compound  symmetry  case  method  remark  result
W2Pt3Pd  Pmm2  (110) surface, 9.0 Å film  LDA  doubtful: it includes the strain energy of another functional's geometry  surface energy 2.50 J/m2
rhombohedral chromium aluminum carbide (Cr2AlC)  R-3m  (11-20) surface plane, film thickness 7.0 Å  HSE06  doubtful  work function 4.01 eV
CaMnF6  C2/m  (100) surface, 11.7 Å film  PBEsol  -  electron affinity 6.04 eV
rhombohedral NbTaTi2C3(11-20)  R3m  film thickness 7.7 Å  BLYP  doubtful: it includes the strain energy of another functional's geometry  surface energy 2.71 J/m2